Computed values

| Compound | Space group | Case | Method | Surface energy [J/m2] |
|---|---|---|---|---|
| TiNiGeSi | Pmn21 | (100) surface, 7.7 Å film | MACE-MPA-0 (machine-learned potential) | 1.35 |